Calculated properties

At the ωB97X-D3(BJ) level, the gas-phase reaction HfI4 + Si(NH2)4 → Hf(NHSi(NH2)3)I3 + HI (second reactant: a molecular model of an amino group; surface modeled: silicon nitride) shows a d(Hf-I) for the reacting bond of reactant 1 of 2.64 Å, a Mayer bond order of the reacting Hf-I bond in the first reactant of 1.26, a Hirshfeld charge q_Hf in reactant 1 of 0.39 e, a d(H–N) of the reacting bond in the second reactant of 1.01 Å and a H–N Mayer bond order in the second reactant (reacting bond) of 0.95.

According to r²SCAN+rVV10, one gallium atom on free-standing monolayer 1H-WS<sub>2</sub> with a vacancy of one tungsten and three of its sulfur neighbours (cut from the upper face) (remark: this method missed its lab check) has a −ΔE<sub>ads</sub> at the most stable site, relative to the free atom of 3.07 eV, an E<sub>TS</sub> (through-sheet penetration, free atom = 0) of -2.18 eV, an energy change on moving one Ga atom from the bulk to its most stable site of -0.04 eV, an energy change on moving one Ga atom from the bulk to the transition state for crossing the sheet of 0.85 eV, an energy of the most strongly bound site measured from the adatom state on the pristine sheet of -2.10 eV and an energy relative to an adatom on the pristine sheet at the transition state for passing through of -1.22 eV.

At the r²SCAN on r²SCAN+rVV10 geometries level, the reaction Si-O + NH3 → Si-NH2 + H-O of one molecule with one Si-O bond in MgSiO<sub>3</sub> glass (at one 1.56 Å bond picked for a low transition state and for a low product, with the attacked Si bonded to 4 O, and the leaving O to 1 Si and 1 Mg at an angle of 135° to the bond) (remark: the same calculation in r2SCAN+rVV10 missed its lab check on reaction energies; a learned potential made the glass; other bonds change too; the search is unsure in glasses with a metal; the attacked bond doesn't fully break) shows a Δ<sub>r</sub>E relative to the infinitely separated molecule and glass, negative if exoergic of 0.12 eV.

According to r²SCAN + Landauer transport, the Σ89 (850)[001] symmetric tilt grain boundary in fcc Rh (remark: this method missed its lab check; may not be converged) has a resistance-area product of 0.313 fΩ m², a mean electron reflection probability of 42.3 % and a Landauer conductance per unit area of 1.351 ×10¹⁵ S/m².